Simulation summary

clean Ni(111), ordered monolayer of the thiol C10H5F17S (R-SH → RS* + ½ H2, R = 1H,1H,2H,2H-perfluorodecyl), packing density 2.75 molecules/nm², 1 per supercell
functional: optB88-vdW on rev-vdW-DF2 geometries
remark: this kind of calculation missed its lab check; such changes were mostly too negative; noisy by about 0.05 eV
ΔWF upon coating: -0.02 eV

clean Rh(111), ordered monolayer of the thiol C6H6S (R-SH → RS* + ½ H2, R = phenyl), packing density 4.02 molecules/nm², 2 per supercell
functional: rev-vdW-DF2
remark: this kind of calculation missed its lab check; such changes were mostly too negative; a ring has leant over, and binds through its carbons
ΔWF upon coating: -1.89 eV

bare α-Al2O3(0001), ordered monolayer of the phosphonic acid C11H26NO3P (R-PO(OH)2 → RPO3H* + H*, R = 11-aminoundecyl, H* on a surface anion), 2.56 molecules per nm², 1 per cell
functional: BEEF-vdW on rev-vdW-DF2 geometries
remark: this kind of calculation missed its lab check; such changes were mostly too negative; protons moved, so the layer isn't quite the equation's product; includes a rearrangement of the surface
coating-induced work function change Δφ from the vacuum level shift under flat-band conditions: -0.05 eV

uncoated rutile-phase SnO₂(110), ordered monolayer of the amine C12H27N (R-NH2 → RNH2*, R = dodecyl), packing density 4.66 molecules/nm², 2 per supercell
functional: BEEF-vdW on rev-vdW-DF2 geometries
remark: this kind of calculation missed its lab check; sensitive to the slab's thickness; such changes were mostly too negative; not every molecule is bonded to the surface
coating-induced work function change Δφ from the vacuum level shift under flat-band conditions: -2.34 eV